Calculations on Ga3LaO7Sr [Cmm2] with r2SCAN yield a formation energy per atom of -2.7 eV atom⁻¹.